{"compound": "orthorhombic Al2SnO5", "space_group": "Cmcm, orthorhombic", "system": "Ba-on-Sn substitution", "method": "the study of a defect (r2SCAN, against HSE06's band edges, with one trapped carrier's self-interaction removed)", "defect's formation energy in mid-gap, under the growth that favours it [eV]": 6.14}